Crystal	Case	Theory	Remark	⁷¹Ga quadrupolar coupling constant C_Q [MHz]
amorphous InGaZnO4	Ga atom (bonded to 6 O; 3.72 Å from the defect) at an O vacancy (charge +2; the missing O was bonded to 2 In, 1 Ga and 1 Zn; nearest metals Ga at 2.2 Å, Zn at 2.4 Å, In at 2.4 Å, In at 3.0 Å and Zn at 3.4 Å)	HSE06 on r²SCAN geometries	such values missed their lab check; a learned potential made the glass	15.3